{"compound": "orthorhombic Au8In2SnPbSb4", "space_group": "No. 65", "system": "[100], [010] shear strain component = +4.5%", "method": "HSEsol+SOC", "calculated band gap [eV]": 0.00}
{"compound": "orthorhombic cobalt tin arsenide (Co5SnAs2)", "space_group": "No. 71", "method": "DFT (PBEsol)", "lowest optical phonon at the zone centre (negative if imaginary) [cm⁻¹]": 31.27}
{"compound": "monoclinic intermetallic Hf2TiPd4Bi4", "space_group": "No. 6", "method": "r2SCAN meta-GGA", "calculated band gap [eV]": 0.00}
{"compound": "rhombohedral CH6F6N3As", "space_group": "No. 166", "system": "under an applied pressure of 1.5 GPa", "method": "DFT (PBEsol)", "calculated smallest direct gap [eV]": 3.228}